Calculated properties

With PBEsol on r2SCAN+rVV10 geometries, we obtain for a free-standing Hf0.5Zr0.5O2 slab (parent phase: polar orthorhombic Pca21, orientation: (001), cation layers: 6) (polar axis c, Hf and Zr in alternate planes, 1×2 cell, with 2 × (OH⁻ added on the positive face and H⁺ added on the negative face), doped with 1 Ti for Hf per 53 Å² cell, dopants in the outermost cation layer at the polarization's negative face) (remark: not checked against measurements) an energy of solution of rutile TiO2 with formation of monoclinic HfO2 of -0.430 eV per Ti.

Calculations on a free-standing (-111) slab of monoclinic (P21/c) HfO2 with 6 cation layers (bare, doped with 1 Ti for Hf per 44 Å² cell, dopants in the middle layers) with r2SCAN+rVV10 (remark: not checked against measurements) yield an energy of solution of rutile TiO2 with formation of monoclinic HfO2 of 0.326 eV per Ti and an absolute change in vacuum-level offset upon doping of 0.10 eV.

With PBEsol on r2SCAN+rVV10 geometries, we obtain for a free-standing (-111) film of 6 cation layers cut from monoclinic (P21/c) ZrO2 (bare, doped with 1 Ti for Zr per 44 Å² cell, dopants in the middle layers) (remark: not checked against measurements) an energy of solution of rutile TiO2 with formation of monoclinic ZrO2 of 0.349 eV per Ti and an absolute change in vacuum-level offset upon doping of 0.08 eV.